Computed values

compound  symmetry  system  method  remark  relative resistivity change in a transverse magnetic field (orbital effect, averaged over three axes, B times mean free path of 100 T nm) [%]  relative resistivity change in a transverse magnetic field (orbital effect, averaged over three axes, B times mean free path of 1000 T nm) [%]  ordinary (orbital) longitudinal magnetoresistance averaged over three axes at a field–mean-free-path product of 100 T nm [%]  ordinary (orbital) longitudinal magnetoresistance averaged over three axes at a field–mean-free-path product of 1000 T nm [%]
TaNi$_{3}$  P2$_{1}$/m  structure optimized with r2SCAN, axes chosen so that c > b > a  LAK + Boltzmann transport with a constant mean free path  not checked against measurements  1.1  43  0.60  18
CaPtAl  Pnma  r2SCAN cell and atomic positions, with c > a > b  LAK + Boltzmann transport with a constant mean free path  not checked against measurements  3.2  74  1.7  30
Lu5Si3C  P63/mcm  r2SCAN structure  r2SCAN+SOC + Boltzmann transport with a constant mean free path  not checked against measurements  2.6  51  0.98  15
HfNi$_{3}$  P6$_{3}$/mmc  r2SCAN-relaxed structure  HSE06 + Boltzmann transport with a constant mean free path  not checked against measurements  1.3  49  0.34  7.8
Y$_{2}$Al$_{3}$Si$_{2}$  C2/m  r2SCAN-optimized geometry with lattice parameters b < c < a  r2SCAN + Boltzmann transport with a constant mean free path  not checked against measurements  1.4  45  0.96  32
Li2IrGa  F-43m  r2SCAN structure  LAK + Boltzmann transport with a constant mean free path  not checked against measurements  0.55  20  0.23  5.3
Pd$_{5}$Ga$_{3}$  Pbam  relaxed using the r2SCAN functional, c the shortest axis and b the longest  LAK + Boltzmann transport with a constant mean free path  not checked against measurements  2.5  53  1.6  24
Y$_{3}$Ni$_{6}$Ga$_{2}$  Im$\bar{3}$m  r2SCAN-relaxed structure  HSE06 + Boltzmann transport with a constant mean free path  not checked against measurements  4.8  100  2.6  33
Bi2Te3-type indium sesquitelluride  -  r2SCAN-relaxed structure  HSE06 + Boltzmann transport with a constant mean free path  not checked against measurements; without dispersion, so weakly bound layers or chains may lie too far apart  1.7  97  0.54  16
B1 scandium monosulphide  -  r2SCAN-relaxed structure  PBEsol + Boltzmann transport with a constant mean free path  not checked against measurements  0.74  11  0.47  3.7
Sr3Al2Sn2  Immm  r2SCAN structure, axes a < b < c  HSE06 + Boltzmann transport with a constant mean free path  not checked against measurements  0.69  35  0.29  11
Ag$_{3}$BO$_{3}$ (silver(I) orthoborate)  R32  r2SCAN-relaxed structure  r2SCAN + Boltzmann transport with a constant mean free path  not checked against measurements; the lattice has imaginary phonons at 295 K in one or more functionals  0.62  36  0.12  5.0
Pt$_{3}$Ga$_{7}$  Im$\bar{3}$m  r2SCAN-relaxed structure  r2SCAN + Boltzmann transport with a constant mean free path  not checked against measurements  3.9  64  2.3  35
FeSi-type rhodium monosilicide  -  r2SCAN-relaxed structure  r2SCAN+SOC + Boltzmann transport with a constant mean free path  not checked against measurements  2.1  67  0.32  3.9
Cu$_{2}$Mo$_{3}$Se$_{4}$  P$\bar{1}$  structure optimized with r2SCAN, axes chosen so that c > b > a  r2SCAN+SOC + Boltzmann transport with a constant mean free path  not checked against measurements  1.8  59  0.97  27
SrGa$_{2}$H$_{2}$  P$\bar{3}$m1  r2SCAN-relaxed structure  LAK + Boltzmann transport with a constant mean free path  not checked against measurements; its Fermi surface is small, so slight doping could change this greatly  3.5  190  0.97  24